First-principles data

formula	symmetry	case	functional	result
trigonal MgCd₂Zn₃Se₆	P31m	[11̄00] axis strained uniaxially by -1.2%	LDA	calculated smallest direct gap 0.954 eV
monoclinic Cr3Se4	C2/m	+1% uniaxial strain along [010]	LDA	calculated band gap 0.0 eV
orthorhombic NbW	Cmmm	uniaxial strain ∥ [010]: +1.5%, transverse dimensions constant	PBE	density of states within about 0.2 eV of the Fermi level 0.682 states/eV per atom; mean Fermi velocity 6.966 10⁵ m/s; energy relative to the unstrained cell 3.626 meV/atom; uniaxial stress, positive in tension 4.341 GPa
Pb2SSe	P4/mmm	-	r²SCAN	volume 28 Å³/atom
Pb2MoWO8	I-4	-2% uniaxial strain along [110]	PBEsol	calculated band gap 2.7 eV
rhombohedral Mg₃ZnO₄	R3̄m	-	RPBE	volume 10 Å³/atom
Pb2ZrSnO6	I4/m	at 8 GPa	SevenNet-0 (machine-learned potential)	volume 14 Å³/atom
monoclinic PdCu₅	C2/m	-	PET-OMAD-S (machine-learned potential)	volume 12 Å³/atom